First-principles data

1. AlCuCrSi (P4/nmm, tetragonal): DFT-r2SCAN formation energy from the elements -0.1 eV/atom